DFT results

With GGA-PBEsol, we obtain for Mo5B6 [Cmmm] (+2% biaxial strain in the (010) plane) a V/N of 10 Å³ per atom.

With HSE06@PBE, we obtain for SnCl4 [P2/c] (+0.8% biaxial strain in the (001) plane) a calculated electronic band gap of 3.8 eV.

Calculations on orthorhombic ZrPtSi2 [Pmn2_1, #31] (under biaxial strain of -1.5% in the (001) plane) with MACE-MPA-0 (machine-learned potential) yield a strain energy per atom of 5.488 meV per atom and an average in-plane stress (tensile positive) of -3.775 GPa.

Calculations on SrPbTi2O6 [P4/mmm] (+1% biaxial strain in the (001) plane) with r²SCAN yield a strain along the (001) plane normal of -0.690 %.